compound, space group, method, volume [Å³/atom]
Ta7IrSmK7O24, P1, r2SCANh, 12.6